First-principles data

## SrSc2Te4 (space group Cmcm)
r²SCAN+rVV10 results
effective electron mass in the a direction: 0.29 m_e
electron m* (∥ b): 0.82 m_e
electron effective mass along the c axis: 1.1 m_e